r²SCAN+rVV10 predicts that ZrIn3 (space group #139) has an E_f of -0.35 eV/atom.